{"compound": "(120)-oriented orthorhombic ordered Pd2In0.5Al0.5 surface", "space_group": "Pmn21", "method": "DFT (r2SCAN)", "adsorption energy E_ads of O at the r2SCAN level [eV]": -0.03, "E_ads of CO (r2SCAN) [eV]": -1.61, "atomic oxygen adsorption energy minus CO adsorption energy from the r²SCAN meta-GGA [eV]": 1.59}
{"compound": "Zn2ScTi2TaO10", "space_group": "P21/c", "method": "DFT (r2SCAN)", "total magnetic moment per atom [μB per atom]": 0.00}
{"compound": "tetragonal ZnAl2SnP4", "space_group": "I-4", "method": "SCAN", "total magnetic moment per atom [μB per atom]": 0.00}
{"compound": "MgO", "space_group": "P63/mmc", "method": "DFT (r2SCAN)", "calculated E_g^dir [eV]": 5.38, "expt.": "MgO (magnesia, Fm-3m): band gap 7.8 eV"}
{"compound": "orthorhombic VSeS", "space_group": "Imma", "method": "DFT (r2SCAN)", "E_form [eV/atom]": -0.88}
{"compound": "(11-20)-oriented rhombohedral Na12Li3CuMg4Mo12O48 surface", "space_group": "R-3", "method": "DFT (r2SCAN)", "surface energy γ [J/m^2]": 0.56}
{"compound": "RbNbSe2", "space_group": "R3m", "method": "DD-r2SCANH with spin-orbit coupling", "E_g^dir − E_g (DD-r2SCANH) [eV]": 0.19}
{"compound": "trigonal Gd25Rh53", "space_group": "P-3m1", "method": "DFT (r2SCAN)", "E_form [eV/atom]": -0.71}
{"compound": "(001)-oriented tetragonal InAsS4 surface", "space_group": "I-4", "method": "r2SCAN+rVV10", "semilocal ionization energy [eV]": 6.61, "CBM depth below vacuum (semi-local functional) [eV]": 4.44}
{"compound": "orthorhombic Cs2Cu2SnS4", "space_group": "Fddd", "method": "DFT (r2SCAN)", "calculated electronic band gap [eV]": 2.01}
{"compound": "cubic VFe2Zn", "space_group": "Fm-3m", "method": "DFT (r2SCAN)", "total magnetic moment per atom [μB per atom]": 0.89}
{"compound": "rhombohedral Y2Mg2NiCuBi4", "space_group": "R3m", "method": "HSE06+D3", "volume [Å³/atom]": 23.5}
{"compound": "TlSr2Cr2OsO12", "space_group": "C2/c", "method": "DFT (r2SCAN)", "remark": "the magnetic order is undecided", "largest local moment [μ_B]": 0.32, "saturation magnetization [T]": 0.04, "energy of the lowest non-ferromagnetic order relative to the ferromagnetic state [meV per magnetic atom]": 0.0}
{"compound": "(102)-oriented orthorhombic CoTe3 surface", "space_group": "Pnnm", "system": "NM calculation", "method": "r2SCAN+rVV10", "surface energy γ [J/m^2]": 0.54}
{"compound": "monoclinic ordered Hf0.5Zr0.5O2", "space_group": "C2/m", "method": "DFT (r2SCAN)", "shear modulus of elasticity [GPa]": 52, "elastic modulus [GPa]": 141}
{"compound": "trigonal barium zincate (BaZnO2)", "space_group": "P3121", "method": "r2SCAN+U", "density [g/cc]": 5.80, "formation energy with respect to competing phases [meV per atom]": -11}
{"compound": "tetragonal NaSr4Ca10B5N15", "space_group": "P4/m", "method": "DFT (r2SCAN)", "remark": "the magnetic order is undecided", "largest local moment [μ_B]": 0.20, "saturation magnetization [T]": 0.02, "abs((N_↑ − N_↓)/(N_↑ + N_↓)) at E_F [%]": 94, "energy of the lowest non-ferromagnetic order relative to the ferromagnetic state [meV per magnetic atom]": 0.0}
{"compound": "ThOTe", "space_group": "P4/nmm", "method": "DFT (r2SCAN)", "shear modulus of elasticity [GPa]": 29, "elastic modulus [GPa]": 68}
{"compound": "(10-14)-oriented hexagonal Ti3AlB4N2 surface", "space_group": "P63/mmc", "method": "DFT (r2SCAN)", "surface energy γ [J/m^2]": 2.82}
{"compound": "InGaS2", "space_group": "R3m", "method": "QSGW with the vertex", "vertex-corrected QSGW band gap [eV]": 2.31, "E_g^dir (QSGW + vertex) [eV]": 2.31}
{"compound": "(130)-oriented orthorhombic Zn2GaGeSiAs5 surface", "space_group": "C2221", "method": "r2SCAN+rVV10", "surface energy γ [J/m^2]": 0.89}
{"compound": "trigonal MgTi2N3", "space_group": "P-3m1", "method": "DFT (PBEsol)", "bulk elastic modulus [GPa]": 238}
{"compound": "orthorhombic LaGaSb2", "space_group": "Cmcm", "method": "r2SCAN+rVV10", "volume [Å³/atom]": 28.0}
{"compound": "tetragonal lithium aluminum telluride (LiAlTe2)", "space_group": "I-42d", "method": "G0W0 with spin-orbit coupling", "calculated electronic band gap [eV]": 3.53}
{"compound": "Cu9O8(O2)", "space_group": "P-1", "method": "r2SCAN+U+rVV10", "volume [Å³/atom]": 9.9}
{"compound": "tetragonal TiTaVO6", "space_group": "P42nm", "method": "r2SCAN+U", "volume [Å³/atom]": 10.9}
{"compound": "(001)-oriented orthorhombic Sr4La12Ni16Sn29Sb3 surface", "space_group": "Cmm2", "method": "DFT (r2SCAN)", "adsorption energy E_ads of H at the r2SCAN level [eV]": -0.22, "E_ads of CO (r2SCAN) [eV]": -0.43, "atomic hydrogen adsorption energy minus CO adsorption energy from the r²SCAN meta-GGA [eV]": 0.21}
{"compound": "ZrNbTe8", "space_group": "P4/mcc", "method": "r2SCAN+rVV10", "shear modulus of elasticity [GPa]": 26, "elastic modulus [GPa]": 63}
{"compound": "tetragonal MgHf2ZrC2N2", "space_group": "I4/mmm", "method": "DFT (r2SCAN)", "density [g/cc]": 9.08, "formation energy with respect to competing phases [meV per atom]": 74, "crystal binding energy relative to isolated atoms [eV/atom]": 6.93, "electronic density of states at the Fermi level N(E_F) [per eV per atom]": 0.05}
{"compound": "triclinic sodium molybdate (Na2MoO4)", "space_group": "P-1", "method": "DFT (r2SCAN)", "bulk elastic modulus [GPa]": 25}
{"compound": "rhombohedral bismuth scandate (BiScO3)", "space_group": "R3c", "method": "DFT (r2SCAN)", "bulk elastic modulus [GPa]": 84}
{"compound": "(121)-oriented orthorhombic Rh5Ge3 surface", "space_group": "Pbam", "method": "DFT (r2SCAN)", "surface energy γ [J/m^2]": 1.69}